First-principles data

## the gas-phase protolysis IrH(CO)4 + HCl → IrCl(CO)4 + H2
ωB97X-D3(BJ) results
length of the newly formed Ir–Cl bond in the first product: 2.38 Å
Ir–Cl Mayer bond order in the first product (new bond): 0.70
net atomic charge of Ir in the first product by Hirshfeld partitioning: 0.06 e
H–H bond distance (new bond, second product): 0.76 Å
second-product Mayer bond order for the new H-H bond: 1.00

## pre-reaction complex of the gas-phase protolysis IrCl(CO)3 + N2H4 → Ir(NH2NH)(CO)3 + HCl, singlet spin state
ωB97X-D3(BJ) results
d(Ir–Cl) for the bond broken by the reaction: 2.38 Å
Mayer bond order of the Ir–Cl bond broken in the reaction: 0.66
d(H–N) for the bond broken by the reaction: 1.02 Å
Mayer bond order of the H–N bond broken in the reaction: 0.98
Ir-N bond distance (bond that forms during the reaction): 2.38 Å
MBO(Ir–N) for the bond formed during the reaction: 0.21

## formation of IrCl2 and CH3Cl from IrCl3 and CH3 via gas-phase abstraction
ωB97X-D3(BJ) results
length of the reacting Ir–Cl bond in the first reactant: 2.18 Å
Mayer bond order in reactant 1 of the Ir–Cl bond involved in the reaction: 1.14
Hirshfeld charge of Ir in the first reactant: 0.28 e

## gaseous IrCl2(OH)⁺, doublet, cation of: dichloro(hydroxo)iridium
ωB97X-D3(BJ) results
center–ligand internuclear distance R(Ir–Cl): 2.104 Å
Ir–O separation: 1.795 Å
Cl-Ir-Cl bond angle: 124 deg
θ_min(Cl–Ir–O): 117 deg
largest Cl–Ir–O bond angle: 118 deg

## gaseous IrCl(CO)⁻, doublet, anion of: carbonylchloroiridium
ωB97X-D3(BJ) results
Ir–Cl separation: 2.342 Å
Ir–C separation: 1.791 Å
∠C–Ir–Cl: 180 deg